{"compound": "single interstitial Au atom in a-SiO2", "system": "charge q = +1, E_F − E_VBM = E_g/2, mean of the per-cell minimum-energy sites", "method": "r²SCAN", "remark": "not checked against measurements; a learned potential made the glass", "solution energy referenced to bulk Au [eV]": 3.04, "E_sol vs. isolated Au atom [eV]": -0.39}